At the DFT-r2SCAN level, AuNa5O2Te in #123 shows an average κ_L at 300 K of 2.695 W m⁻¹ K⁻¹, a κ_ph(300 K) perpendicular to the c axis of 2.678 W m⁻¹ K⁻¹, a phonon thermal conductivity along the c-axis at 300 K of 2.728 W m⁻¹ K⁻¹ and an average κ_L at 300 K (isotopically pure) of 2.704 W m⁻¹ K⁻¹. According to DFT-PBEsol, ordered Mg0.5Zn0.5O in #65 has an average κ_L at 300 K of 26.69 W m⁻¹ K⁻¹ and an average κ_L at 300 K (isotopically pure) of 28.29 W m⁻¹ K⁻¹. According to DFT-r2SCAN, Mg2SeS in P3m1 (2 + 2 superlattice) has an average κ_L at 300 K of 15.29 W m⁻¹ K⁻¹, a κ_ph(300 K) perpendicular to the c axis of 18.57 W m⁻¹ K⁻¹, a phonon thermal conductivity along the c-axis at 300 K of 8.716 W m⁻¹ K⁻¹ and an average κ_L at 300 K (isotopically pure) of 16.26 W m⁻¹ K⁻¹. According to DFT-r2SCAN, Hg3S5SeZn3 in #156 (remark: doubtful) has an average κ_L at 300 K of 1.520 W m⁻¹ K⁻¹, a κ_ph(300 K) perpendicular to the c axis of 1.872 W m⁻¹ K⁻¹ and an average κ_L at 300 K (isotopically pure) of 1.541 W m⁻¹ K⁻¹.